Computed values

Task: estimate the DFT (r2SCAN) result for a Sb_Nb center (site 1 of 2) in N₄Nb₂VZr (space group #25) (12.5% Sb).
Answer: electronic DOS in a window of about ±0.4 eV centered on the Fermi energy 0.348 states/eV per atom

Task: estimate the r2SCAN+SOC result for a Hg_Al center in AlCTa₂ MAX phase (space group #194) (1 in 8).
Answer: electronic DOS in a window of about ±0.4 eV centered on the Fermi energy 0.313 states/eV per atom

Q: What does DFT (r2SCAN) give for NbNiSi (space group #74)?
A: The electronic DOS in a window of about ±0.4 eV centered on the Fermi energy is 0.614 states/eV per atom.

Task: estimate the AM05 result for a neutral S vacancy (site 2 of 2) in Y8C3NS4 (space group R-3m) (32-atom cell).
Answer: electronic DOS in a window of about ±0.4 eV centered on the Fermi energy 0.244 states/eV per atom

Q: What does DFT-LDA give for a Sn_In center (site 3 of 5) in GaIn₅P₂Sb₄ (space group #1) (1 in 10)?
A: The electronic DOS in a window of about ±0.4 eV centered on the Fermi energy is 0.159 states/eV per atom.

Q: What does r2SCAN+rVV10 give for MgZnGa6 (space group P4/mmm)?
A: The electronic DOS in a window of about ±0.4 eV centered on the Fermi energy is 0.335 states/eV per atom.

Task: estimate the DFT (r2SCAN) result for a Cd_Zr center (15-fold site) in Mn5Si3-type Si₃Zr₅ (space group #193) (1 in 20).
Answer: electronic DOS in a window of about ±0.4 eV centered on the Fermi energy 0.497 states/eV per atom

Q: What does DFT (r2SCAN) give for CuF₆Pd (space group #148)?
A: The electronic DOS in a window of about ±0.4 eV centered on the Fermi energy is 0.281 states/eV per atom, the spin polarisation in the vicinity of the Fermi level is -99.96 % and the maximum site-projected spin moment is 0.899 Bohr magnetons.

Q: What does DFT (PBEsol) give for Hf₃NZr (space group #221)?
A: The electronic DOS in a window of about ±0.4 eV centered on the Fermi energy is 0.818 states/eV per atom.

Task: estimate the DFT (PBEsol) result for GePb₃Te₁₂ (space group #139).
Answer: electronic DOS in a window of about ±0.4 eV centered on the Fermi energy 0.435 states/eV per atom

Task: estimate the DFT-LDA result for Mo₂Se₅Ta₂Te₃ (space group #1).
Answer: electronic DOS in a window of about ±0.4 eV centered on the Fermi energy 0.411 states/eV per atom

Q: What does HISS give for a neutral Vac_As center in As₂La₆Sb₃Te (space group #12) (36-atom cell)?
A: The electronic DOS in a window of about ±0.4 eV centered on the Fermi energy is 0.279 states/eV per atom.

Task: estimate the DFT (PBEsol) result for HfAu6In (space group C2/m).
Answer: electronic DOS in a window of about ±0.4 eV centered on the Fermi energy 0.253 states/eV per atom

Q: What does DFT (PBEsol) give for a neutral Vac_Ru center in Co₃Ru (space group #187) (36-atom cell)?
A: The electronic DOS in a window of about ±0.4 eV centered on the Fermi energy is 1.178 states/eV per atom, the spin polarisation in the vicinity of the Fermi level is -15.37 % and the maximum site-projected spin moment is 1.677 Bohr magnetons.

Task: estimate the TM result for Y4Rh3Pd (space group P4/mmm).
Answer: electronic DOS in a window of about ±0.4 eV centered on the Fermi energy 0.536 states/eV per atom

Task: estimate the DFT-LDA result for a Te_Se center in cobalt monoselenide (space group #164) (1 in 18).
Answer: electronic DOS in a window of about ±0.4 eV centered on the Fermi energy 0.961 states/eV per atom

Q: What does DFT-LDA give for Pt substituting for Ni (next to 6 Au and 6 Ni) in Ni7Au2 (space group P-31m) (1 in 21)?
A: The electronic DOS in a window of about ±0.4 eV centered on the Fermi energy is 1.528 states/eV per atom, the spin polarisation in the vicinity of the Fermi level is -62.54 % and the maximum site-projected spin moment is 0.643 Bohr magnetons.

Task: estimate the vdW-DF3-opt1 result for Nb4AsP3 (space group Cm).
Answer: electronic DOS in a window of about ±0.4 eV centered on the Fermi energy 0.297 states/eV per atom

Task: estimate the r2SCAN+rVV10 result for As substituting for S (site 3 of 5) in a sheet of Hf2Zr2S5Te3 (1 in 15).
Answer: electronic DOS in a window of about ±0.4 eV centered on the Fermi energy 0.121 states/eV per atom

Q: What does DFT-LDA give for a neutral Ti_Nb center in C₃N₃NbTi₅ (space group #156) (48-atom cell)?
A: The electronic DOS in a window of about ±0.4 eV centered on the Fermi energy is 0.341 states/eV per atom.

Task: estimate the hybrid DFT (HSE06) result for a neutral Hf vacancy in Sc3Hf3MnBi2 (space group P-62m) (27-atom cell).
Answer: electronic DOS in a window of about ±0.4 eV centered on the Fermi energy 0.458 states/eV per atom, spin polarisation in the vicinity of the Fermi level 32.01 %, net magnetic moment of the simulation cell (spin only) 4.094 Bohr magnetons and maximum site-projected spin moment 3.425 Bohr magnetons

Q: What does DFT (PBEsol) give for AsCuGeS (space group #160)?
A: The electronic DOS in a window of about ±0.4 eV centered on the Fermi energy is 0.120 states/eV per atom.

Task: estimate the hybrid DFT (HSE06) result for a B_P center (site 1 of 2) in MgPPt (space group #26) (1 in 8).
Answer: electronic DOS in a window of about ±0.4 eV centered on the Fermi energy 0.171 states/eV per atom

Q: What does DFT (r2SCAN) give for a neutral Vac_Au center in AuCa₄Zn (space group #123) (24-atom cell)?
A: The electronic DOS in a window of about ±0.4 eV centered on the Fermi energy is 0.797 states/eV per atom.

Task: estimate the mBEEF result for a neutral Vac_Pd center (6-fold site) in MgPdZr (space group #157) (27-atom cell).
Answer: electronic DOS in a window of about ±0.4 eV centered on the Fermi energy 0.809 states/eV per atom

Q: What does DFT (PBEsol) give for a neutral Ir_Ni center (5-fold site) in Ge₄IrLa₂Ni₃ (space group #99) (30-atom cell)?
A: The electronic DOS in a window of about ±0.4 eV centered on the Fermi energy is 0.673 states/eV per atom.

Task: estimate the DFT (PBEsol) result for Pd8BiP3 (space group Cm).
Answer: electronic DOS in a window of about ±0.4 eV centered on the Fermi energy 0.352 states/eV per atom

Q: What does OFR2 give for a neutral Rh vacancy (4-fold site) in LaRh6Si3Sb (space group P-6m2) (33-atom cell)?
A: The electronic DOS in a window of about ±0.4 eV centered on the Fermi energy is 0.428 states/eV per atom.

Task: estimate the vdW-DF3-opt2 result for FeSi2 (space group P4/mmm).
Answer: electronic DOS in a window of about ±0.4 eV centered on the Fermi energy 0.429 states/eV per atom

Q: What does DFT (r2SCAN) give for GeNi₃Ta₂ (space group #194)?
A: The electronic DOS in a window of about ±0.4 eV centered on the Fermi energy is 1.168 states/eV per atom.

Q: What does HSE06+D3(BJ) give for 1T-niobium(IV) selenide?
A: The electronic DOS in a window of about ±0.4 eV centered on the Fermi energy is 0.416 states/eV per atom.

Task: estimate the optB88-vdW result for a neutral Vac_As center in AsPd₂SiSr (space group #107) (25-atom cell).
Answer: electronic DOS in a window of about ±0.4 eV centered on the Fermi energy 0.489 states/eV per atom